Calculated properties

| Formula | Symmetry | Case | Method | Remark | Electron effective mass [m_0] | lab value |
|---|---|---|---|---|---|---|
| Ge1 Hf1 O4 | #115 | at 8 GPa | r2SCAN | - | 0.28 | - |
| ordered PbZr0.5Ti0.5O3 | #123 | - | r2SCAN | doubtful | 0.82 | - |
| HfSnO4 | I41md | at 15 GPa | BLYP | - | 0.35 | - |
| Cd2 O8 S1 Se1 | #38 | +1.6% biaxial strain in the (001) plane | GLLB-SC | - | 0.49 | - |
| ordered Hf0.5Ti0.5S1.75Se0.25 | #8 | - | r2SCAN | doubtful | 0.53 | - |
| ordered CsTa0.5Nb0.5O3 | #25 | -1.2% biaxial strain in the (001) plane | WC | - | 0.49 | - |
| Ga1 N6 Sc5 | #38 | - | PBEsol | - | 0.47 | - |
| S1 Zn1 | #186 | +1.12% shear strain between [1-100] and [0001] | PBE | - | 0.17 | unstrained S1 Zn1 (phase not stated): electron mass = 0.28 m_e (300 K) |
| rhombohedral Al4C3 | - | -1.6% biaxial strain in the (0001) plane | PBE+D3 | - | 0.34 | - |
| ordered Cd0.6Zn0.4S0.6Se0.4 | #160 | - | revTPSS | - | 0.12 | - |
| SnPtS4 | C2/m | +3% biaxial strain in the (001) plane | optB88-vdW | - | 0.46 | - |
| ordered SrHf0.5Zr0.5O3 | #14 | +0.8% biaxial strain in the (001) plane | LDA | - | 0.62 | - |